Task: estimate the r2SCAN+D3(BJ) result for B₂NAs [P1, #1].
Answer: DOS near E_F (about ±0.4 eV) 0.151 states/eV per atom

Task: estimate the r2SCAN result for Ti₃TaNbRu₅ [Pm, #6].
Answer: average distance between Nb and its 14 nearest neighbours 2.883 Å and average distance between Ta and its 14 nearest neighbours 2.878 Å

Task: estimate the optB88-vdW result for a Ba substitutional on K in KO₄Br [I4₁/a, #88] (1 out of 4) (remark: doubtful: it includes the strain energy of another functional's geometry).
Answer: substitutional energy -3.03 eV

Task: estimate the PBEsol result for the (112̄0) face of ScInN₂ [R3̄m, #166] (6.5 Å slab).
Answer: ionization energy 4.31 eV